Calculated properties

PdCuAu₆ (space group I4/mmm) / PBEsol / cell volume per atom 16 Å³ per atom
Ni₂AuTe₆ (space group P3̄1m) / HISS+SOC / cell volume per atom 24 Å³ per atom
Mg₂GeSiO₆ (space group Cc), -2.4% uniaxial strain along [001] / r2SCAN / cell volume per atom 10 Å³ per atom
ordered Si₁.₅Ge₀.₅C (space group Cmc2₁) / PBEsol / cell volume per atom 13 Å³ per atom
YHf₃N₄ (space group P6₃/mmc) / HSE06 / cell volume per atom 12 Å³ per atom
HfTa₂VO₈ (space group C222), at 6 GPa / MACE-MPA-0 (machine-learned potential) / cell volume per atom 13 Å³ per atom
SiH₄ (space group I4̄3m), at 1 GPa / HSE06+D3 / cell volume per atom 12 Å³ per atom
ordered In₀.₈₇₅Ga₀.₁₂₅Sb (space group P4̄m2), +0.8% uniaxial strain along [110] / r2SCAN / cell volume per atom 35 Å³ per atom
Hf₂VSSe₅ (space group P3m1) / r²SCAN+D3(BJ) / cell volume per atom 23 Å³ per atom
Al₂GeSe (space group I4̄2d), at 4 GPa / HSE06 / cell volume per atom 22 Å³ per atom
SrMgGa₄ (space group P6̄m2) / LDA / cell volume per atom 20 Å³ per atom
NdNiAl₂ (space group Cmcm) / PET-OMat-S (machine-learned potential) / cell volume per atom 19 Å³ per atom